Computed values

crystal; system; method; remark; result
gaseous SeMePh; name: methyl(phenyl)selenium; binary-encounter-Bethe (BEB) theory on G0W0 levels//ωB97X-D3(BJ); this method missed its lab check; total electron-impact ionization cross section at the peak 21.9 Å²
gaseous GaCl2(OiPr); name: dichloro(isopropoxo)gallium; binary-encounter-Bethe (BEB) theory on G0W0 levels//ωB97X-D3(BJ); this method missed its lab check; total electron-impact ionization cross section at the peak 19.2 Å²
gaseous SnH3(SH); name: trihydrido(sulfanyl)tin; binary-encounter-Bethe (BEB) theory on G0W0 levels//ωB97X-D3(BJ); this method missed its lab check; total electron-impact ionization cross section at the peak 9.82 Å²
gaseous BEt3; name: triethylborane; binary-encounter-Bethe (BEB) theory on Hartree-Fock orbitals with an ωB97M-V threshold; this method missed its lab check; total electron-impact ionization cross section at the peak 18.9 Å²
gaseous MnBr(CO)4; name: bromotetracarbonylmanganese; binary-encounter-Bethe (BEB) theory on G0W0 levels//ωB97X-D3(BJ); not checked against measurements; "total electron-impact ionization cross section at the peak 19.5 Å²; electron energy at the peak of the ionisation cross section 89 eV"
gaseous XeF2; name: xenon difluoride; binary-encounter-Bethe (BEB) theory on G0W0 levels//ωB97X-D3(BJ); this method missed its lab check; total electron-impact ionization cross section at the peak 6.81 Å²
gaseous GeCl3(SMe); name: trichloro(methanethiolato)germane; binary-encounter-Bethe (BEB) theory on Hartree-Fock orbitals with an ωB97M-V threshold; this method missed its lab check; total electron-impact ionization cross section at the peak 17.7 Å²
gaseous Ni(CO)3(CNMe); name: tricarbonyl(methyl isocyanide)nickel; binary-encounter-Bethe (BEB) theory on G0W0 levels//ωB97X-D3(BJ); not checked against measurements; "total electron-impact ionization cross section at the peak 19.9 Å²; electron energy at the peak of the ionisation cross section 96 eV"
gaseous Mo(OMe)4; name: tetramethoxomolybdenum; binary-encounter-Bethe (BEB) theory on G0W0 levels//ωB97X-D3(BJ); "not checked against measurements; a ground state's spin is unsure"; "total electron-impact ionization cross section at the peak 25.9 Å²; electron energy at the peak of the ionisation cross section 80 eV"
gaseous GaH2F; name: fluorodihydridogallium; binary-encounter-Bethe (BEB) theory on G0W0 levels//ωB97X-D3(BJ); this method missed its lab check; total electron-impact ionization cross section at the peak 4.94 Å²
gaseous SeOCl; name: chlorooxoselenium; binary-encounter-Bethe (BEB) theory on Hartree-Fock orbitals with an ωB97M-V threshold; this method missed its lab check; total electron-impact ionization cross section at the peak 7.65 Å²
gaseous Y(NH2)(NEtMe)2; name: amidobis(ethylmethylamido)yttrium; binary-encounter-Bethe (BEB) theory on Hartree-Fock orbitals with an ωB97M-V threshold; not checked against measurements; "total electron-impact ionization cross section at the peak 28.1 Å²; electron energy at the peak of the ionisation cross section 75 eV"